{"compound": "Ca5In", "space_group": "C2/m", "method": "r2SCAN", "mean distance from the In site to its 8 nearest neighbours [Å]": 3.385}